Calculated properties

When Mg2Au3 (I4/mmm, No. 139) is calculated with r2SCAN meta-GGA, the ω_p is 7.25 eV, the rms electron group velocity at E_F is 11.9 ×10⁵ m/s, the ρ·λ is 11.5 ×10⁻¹⁶ Ω m², the min. plasma freq. is 6.52 eV, the maximum plasma frequency is 7.59 eV and the resistivity–mean free path product along the best axis is 10.6 ×10⁻¹⁶ Ω m². We ran r2SCAN meta-GGA on YbHg2 (P6/mmm, No. 191) and found that its shear modulus is 23.7 GPa, its modulus of elasticity in tension is 61.9 GPa, its Poisson's ratio is 0.31, its ρ_calc is 13.1 g/cm3, its bulk modulus B is 49.4 GPa and its universal elastic anisotropy index is 1.0. We ran r2SCAN meta-GGA on MgNiRh2N (P4/mmm, No. 123) and found that its CIELAB lightness L* is 80, its a* is 0.00, its b* (CIELAB color) is 15 and its CIELAB chroma C* is 15. We ran r2SCAN meta-GGA on Cu2O(SO4) (Pnnm, No. 58) and found that its shear modulus is 24.7 GPa, its modulus of elasticity in tension is 65.1 GPa, its Poisson's ratio is 0.32, its ρ_calc is 3.86 g/cm3, its bulk modulus B is 55.4 GPa and its universal elastic anisotropy index is 1.6. In experiments on Cu2O(SO4) (dolerophanite, C2/m), the density is 4.171 g/cm³ (298 K, X-ray diffraction). We ran r2SCAN shifted to the HSE06 gap on Mg3Si2As4 (C2/c, No. 15) and found that its refractive index n (λ → ∞) is 3.47, its high-frequency relative permittivity is 12.0, its index of refraction at 589 nm is 4.31, its double refraction at long wavelengths is 0.304, its Δn at 589 nm is 0.452 and its direct absorption onset at α = 1 μm⁻¹ is 1.79 eV. We ran r2SCAN+rVV10 shifted to the HSE06 gap on Cs3PbHg2Cl9 (P-3m1, No. 164) and found that its calculated onset–gap separation (E_onset − E_gap) is 1.47 eV, its direct absorption onset at α = 10 μm⁻¹ is 2.91 eV, its optical absorption coefficient for vertical transitions at a wavelength of 589 nm is 0.00 per μm and its theoretical maximum power conversion efficiency of a 0.5 μm thick solar cell from direct absorption is 4.0 %. When BiIn3Se6 (P21/m, No. 11) is calculated with r2SCAN+rVV10, the shear modulus is 17.1 GPa, the modulus of elasticity in tension is 43.6 GPa, the Poisson's ratio is 0.28, the ρ_calc is 6.38 g/cm3, the bulk modulus B is 27.9 GPa and the universal elastic anisotropy index is 1.5. When SrCmN2 (R-3m, No. 166) is calculated with HSE06 hybrid DFT, the calculated bandgap is 0.00 eV.